Computed values

We ran PBEsol on Zn4Mg6Sr [No. 187] and found that its DOS within ~0.4 eV of E_F is 0.378 states/eV per atom.

We ran r²SCAN+SOC on lead at the magnesium position (site 3 of 3) in Ir4NbMg3 [No. 123] (1-in-12 replacement) and found that its DOS within ~0.4 eV of E_F is 0.189 states/eV per atom.

We ran r2SCAN on a (100)-oriented Mn3P surface [No. 82] (8.8 Å thick) and found that its DOS within ~0.2 eV of E_F is 0.533 states/eV per atom, its spin polarization ratio near the Fermi energy is -16.12 % and its highest spin magnetic moment among all atomic sites is 4.006 μB.

We ran LDA on a (10-10)-oriented Ni2BaGe surface [No. 194] (3.6 Å thick) and found that its computed energy band gap is 0.00 eV.